Formula	Symmetry	Case	Functional	Result
Hf₂InC MAX phase	-	P = 4 GPa	HSE06	electronic density of states near the Fermi level (within about 0.2 eV) 0.197 states/eV per atom
ordered CsLaS₀.₅Se₁.₅	P3m1	-	r2SCAN+D3(BJ)	CBM effective mass 0.61 m_e